Task: estimate the DFT-PBEsol result for P_Al⁰ in orthorhombic aluminum phosphide (space group Imm2, orthorhombic) (-1% biaxial strain in the (110) plane, 32-atom supercell).
Answer: computed width of the largest electronic gap close to E_F 0.897 eV and computed highest occupied to lowest unoccupied eigenvalue gap 0.000 eV
As measured, undoped AlP (phase not stated) has a band gap of 2.45 eV (approximate).

Task: estimate the hybrid DFT (HSE06) result for Cu2ScInW4O16 (space group C2) (remark: doubtful: it includes the strain energy of another functional's geometry).
Answer: energy of mixing ΔE_mix (reference states: CuInW2O8 and CuScW2O8, both in space group C2/c) 0.122 meV/atom

Task: estimate the DFT (LDA) result for wurtzite gallium antimonide(10-10) (3.7-Å-thick slab).
Answer: ionization energy 5.07 eV
Experimentally, GaSb (F-43m) has an ionisation energy of 4.91 eV.

Task: estimate the DFT (LDA) result for trigonal AgIn(11-20) (space group P3m1, trigonal) (7.8-Å-thick slab) (remark: doubtful: it includes the strain energy of another functional's geometry).
Answer: surface energy σ 0.66 J/m2

Task: estimate the EAM (force field) result for orthorhombic Al2Cu(110) (space group Pmmm, orthorhombic) (8.7-Å-thick slab).
Answer: surface energy σ 1.16 J/m2

Q: What does SCAN give for tetragonal ordered Sc0.5Al0.5N(110) (space group P4/mmm, tetragonal) (4.3-Å-thick slab)?
A: The conduction band minimum below the vacuum level is 2.31 eV.

Q: What does SCAN give for CoSb3 (space group Im-3)?
A: The computed width of the largest electronic gap close to E_F is 0.297 eV and the computed highest occupied to lowest unoccupied eigenvalue gap is 0.297 eV.
Measurements on it find a band gap of 0.23 eV (skutterudite).

Q: What does HSE06@PBE give for NaCl-type magnesium selenide?
A: The computed band gap E_g is 2.69 eV.
In experiments on MgSe (zincblende, F-43m), the band gap is 4.0 eV.

Task: estimate the DFT-PBE result for AlZr (space group P-6m2).
Answer: enthalpy of formation -0.24 eV per atom
When AlZr (Cmcm) is measured, the formation enthalpy is -85 kJ/mol.

Q: What does PET-OMat-S (machine-learned potential) give for Nb substituting for Mo (site 1 of 2) in MoN (space group P63/mmc) (under -0.8% of biaxial strain in the (0001) plane, 1 in 16)?
A: The substitution energy is -1.27 eV.

Q: What does PBE+D3(BJ) give for a two-dimensional crystal of monoclinic WSSe (space group C2/m, monoclinic) (2-layer)?
A: The conduction band minimum below the vacuum level is 3.79 eV.

Task: estimate the PBE+D3 result for the (100) surface of KC (space group Immm) (4.7 Å film).
Answer: conduction band minimum below the vacuum level 0.70 eV